Computed values

Q: What does DFT (PBEsol) give for B19 TiPd in Pmma?
A: The DOS near E_F (about ±0.4 eV) is 1.180 states/eV per atom.

Task: estimate the r2SCAN+rVV10 result for CaTi3Bi4 intermetallic in Fmmm.
Answer: DOS near E_F (about ±0.4 eV) 0.446 states/eV per atom

Task: estimate the r2SCAN meta-GGA result for a neutral Mo-on-Cu antisite in MoCuAl2 in P4/mmm (32-atom cell).
Answer: DOS near E_F (about ±0.4 eV) 0.439 states/eV per atom, spin polarization P close to the Fermi level 21.11 % and maximum spin magnetic moment on a single atom 0.624 Bohr magnetons

Q: What does DFT (PBEsol) give for neutral gallium on the arsenic site (site 3 of 4) in Ga3B5N4As4 in Cm (32-atom host supercell)?
A: The DOS near E_F (about ±0.4 eV) is 0.152 states/eV per atom.

Q: What does optB88-vdW give for a cadmium-on-gallium substitution in Ba5Ga2Al3Sn intermetallic in P-6m2 (12.5% Cd substitution) (remark: doubtful)?
A: The DOS near E_F (about ±0.4 eV) is 0.433 states/eV per atom.

Task: estimate the SCAN result for a neutral magnesium vacancy (next to 9 Mg and 3 Ni) in Mg5Ni intermetallic in P-62m (36-atom host supercell).
Answer: DOS near E_F (about ±0.4 eV) 0.463 states/eV per atom

Task: estimate the rev-vdW-DF2 result for C40 tantalum disilicide.
Answer: DOS near E_F (about ±0.4 eV) 0.300 states/eV per atom

Task: estimate the r2SCAN+SOC result for La5Zn3 intermetallic in P4/mmm.
Answer: DOS near E_F (about ±0.4 eV) 1.020 states/eV per atom

Task: estimate the r2SCAN+rVV10 result for molybdenum manganese boride (MoMn2B4) in Immm.
Answer: DOS near E_F (about ±0.4 eV) 0.334 states/eV per atom, spin polarization P close to the Fermi level -16.65 % and maximum spin magnetic moment on a single atom 2.279 Bohr magnetons

Q: What does optB88-vdW give for Zr5Sc3Si in Fmm2?
A: The DOS near E_F (about ±0.4 eV) is 1.278 states/eV per atom.

Q: What does BLYP give for a potassium-on-lanthanum substitution in strontium lanthanum copper antimonide (SrLaCu2Sb2) in P-3m1 (1/4 substitution)?
A: The DOS near E_F (about ±0.4 eV) is 0.347 states/eV per atom.

Q: What does DFT (PBEsol) give for a gallium-on-zinc substitution in antiperovskite Ni3ZnC (1/8 substitution)?
A: The DOS near E_F (about ±0.4 eV) is 0.679 states/eV per atom.

Q: What does r2SCAN meta-GGA give for rhombohedral perovskite LaCuO3?
A: The DOS near E_F (about ±0.4 eV) is 0.248 states/eV per atom.

Task: estimate the HSE06 hybrid DFT result for rock-salt ScP in Fm-3m.
Answer: DOS near E_F (about ±0.4 eV) 0.075 states/eV per atom

Task: estimate the r2SCAN meta-GGA result for a neutral selenium vacancy (site 2 of 2) in Y4SiSe3 in I4/mmm (32-atom host supercell).
Answer: DOS near E_F (about ±0.4 eV) 0.357 states/eV per atom

Task: estimate the vdW-DF3-opt1 result for a neutral bismuth vacancy in CaAuBi intermetallic in R-3m (24-atom host supercell).
Answer: DOS near E_F (about ±0.4 eV) 0.223 states/eV per atom

Q: What does r2SCAN meta-GGA give for Y4Co2Pd intermetallic in C2/m?
A: The DOS near E_F (about ±0.4 eV) is 0.559 states/eV per atom.

Task: estimate the HISS result for L21 TiCu2Al.
Answer: DOS near E_F (about ±0.4 eV) 0.315 states/eV per atom

Q: What does DFT (PBEsol) give for LaRh2P2 in Fmmm?
A: The DOS near E_F (about ±0.4 eV) is 0.391 states/eV per atom.

Q: What does DFT (PBEsol) give for Pt2Si (diplatinum silicide) in P31m?
A: The DOS near E_F (about ±0.4 eV) is 0.219 states/eV per atom.

Q: What does AM05 give for Cd substituting for Mg (next to 1 Mg, 9 Ni, 3 Rh and 3 Y) in Mg3YRhNi7 in Cm (1 in 9)?
A: The DOS near E_F (about ±0.4 eV) is 0.954 states/eV per atom.

Task: estimate the N12 result for a neutral native tin interstitial in La5Ir2Sn intermetallic in Fmmm (32-atom host supercell).
Answer: DOS near E_F (about ±0.4 eV) 0.996 states/eV per atom

Q: What does r2SCAN meta-GGA give for a neutral boron interstitial defect in CaPt2 intermetallic in P63/mmc (36-atom host supercell)?
A: The DOS near E_F (about ±0.4 eV) is 0.484 states/eV per atom.

Q: What does r2SCAN+rVV10 give for a nitrogen-on-carbon substitution (site 4 of 4) in hafnium tantalum carbide (Hf5Ta2C7) in C2/m (1/21 substitution)?
A: The DOS near E_F (about ±0.4 eV) is 0.212 states/eV per atom.

Q: What does r2SCAN meta-GGA give for a neutral In interstitial in Mg2In9Ga in P4/mmm (24-atom cell) (remark: doubtful)?
A: The DOS near E_F (about ±0.4 eV) is 0.362 states/eV per atom.

Q: What does WC give for Pd substituting for Al (site 1 of 2) in D022 VAl3 in I4/mmm (1 in 27)?
A: The DOS near E_F (about ±0.4 eV) is 0.460 states/eV per atom.

Q: What does r2SCAN meta-GGA give for a neutral native gold interstitial in Ca3Au2Zn9 intermetallic in C2/m (28-atom host supercell)?
A: The DOS near E_F (about ±0.4 eV) is 0.333 states/eV per atom.

Q: What does DFT (PBEsol) give for Al substituting for Ge (site 5 of 5) in Ge5Si3C6 in Cm (1 in 20) (remark: doubtful: it relaxed to a cell whose proportions differ from the given one's by over 8%)?
A: The DOS near E_F (about ±0.4 eV) is 0.072 states/eV per atom.

Q: What does r2SCAN+SOC give for a rhodium-on-silver substitution in Ti2Ag intermetallic in I4/mmm (1/9 substitution)?
A: The DOS near E_F (about ±0.4 eV) is 0.640 states/eV per atom.

Task: estimate the r2SCAN+SOC result for AlB2-type zirconium diboride in P6/mmm.
Answer: DOS near E_F (about ±0.4 eV) 0.099 states/eV per atom

Q: What does HISS give for a neutral aluminum vacancy (5-fold site) in BaAuAl6 intermetallic in P4/mmm (32-atom host supercell)?
A: The DOS near E_F (about ±0.4 eV) is 0.228 states/eV per atom.

Task: estimate the DFT (PBEsol) result for a neutral strontium vacancy in strontium nickel tin germanide (SrNiSn2Ge) in I4mm (25-atom host supercell).
Answer: DOS near E_F (about ±0.4 eV) 0.393 states/eV per atom